Calculated properties

Task: estimate the RPBE result for ScSe (Fm-3m) (on the lattice of ScS).
Answer: D(E) averaged from about 0.2 eV below to about 0.2 eV above E_F 0.530 states/eV per atom, average electron speed at the Fermi level 7.246 10⁵ m/s, ħω_p (directional average) 6.447 eV and ρ_0λ averaged over transport directions 9.037 10⁻¹⁶ Ω m²

Q: What does PBE give for ZrTiW2N4 (I-4m2)?
A: The D(E) averaged from about 0.2 eV below to about 0.2 eV above E_F is 0.549 states/eV per atom.

Q: What does PBE give for delafossite CoPtO₂?
A: The D(E) averaged from about 0.2 eV below to about 0.2 eV above E_F is 0.152 states/eV per atom and the average electron speed at the Fermi level is 6.753 10⁵ m/s.

Task: estimate the BLYP result for In₂NP (R3m).
Answer: D(E) averaged from about 0.2 eV below to about 0.2 eV above E_F 0.115 states/eV per atom

Task: estimate the PBEsol result for Ti₃BPb (Pm-3m) (on the lattice of Sc3BPb).
Answer: D(E) averaged from about 0.2 eV below to about 0.2 eV above E_F 1.048 states/eV per atom and largest atomic spin magnetic moment 0.000 Bohr magnetons

Q: What does WC give for CrB-type NiB (-0.8% biaxial strain in the (100) plane)?
A: The D(E) averaged from about 0.2 eV below to about 0.2 eV above E_F is 0.284 states/eV per atom and the average electron speed at the Fermi level is 4.476 10⁵ m/s.

Task: estimate the PBEsol result for TiMoN (I41md) (on the lattice of TiMoC).
Answer: D(E) averaged from about 0.2 eV below to about 0.2 eV above E_F 0.877 states/eV per atom, ħω_p (directional average) 3.629 eV, Drude ħω_p (ab-plane component) 3.896 eV, c-axis Drude plasma frequency 3.025 eV, ρ_0λ averaged over transport directions 10.38 10⁻¹⁶ Ω m² and basal-plane ρλ 8.993 10⁻¹⁶ Ω m²

Task: estimate the r2SCAN result for NbAlC₂ (P3m1).
Answer: D(E) averaged from about 0.2 eV below to about 0.2 eV above E_F 0.119 states/eV per atom